First-principles data

N at the Σ3 (112)[1-10] symmetric tilt grain boundary in bcc Mo (most stable interstitial site, one solute atom per 0.73 nm²) was studied in r2SCAN (remark: this method missed its lab check), where its segregation energy with respect to the interstitial solute in bulk Mo (negative if bound) equals -1.46 eV.